Computed values

Sc4V23CuGe24 (space group C2) by r²SCAN => energy of formation -0.44 eV/atom
DyFeSi (001) (space group P4/nmm) by the study of adsorption in BEEF-vdW (on RPBE's structures) => spread of the adsorption energy of O over BEEF-vdW's ensemble 0.30 eV, spread of the adsorption energy of C over BEEF-vdW's ensemble 0.30 eV, spread of the adsorption energy of C less that of O over BEEF-vdW's ensemble 0.35 eV
SnSi2As3 (space group C2/m) by optB86b-vdW => barrier to sliding 2.33 meV/Å², barrier to sliding, at the harder gap if there are two 2.33 meV/Å²
Mg6ZnMnO8 (space group P4/mmm) by HSE => volume 9.6 Å³/atom
LaMgAl4 (space group F-43m) by r²SCAN => mean energy of a set of vacancies 0.59 eV
Sr8Cu7MgF32 (space group Immm) by r²SCAN+U => volume 14.1 Å³/atom
KAu6In4 (space group P-6) by r²SCAN+rVV10 => elongation of the equilibrium shape 1.06, flatness of the equilibrium shape 1, share of the equilibrium shape on its main form of face 24 %, mean surface energy of the equilibrium shape 0.844 J/m², formation energy of a 5 nm particle -0.121 eV per atom, sphericity of the equilibrium shape 0.98
Cu5Al3 (space group Cmmm) by r²SCAN => net moment 0.00 μB/atom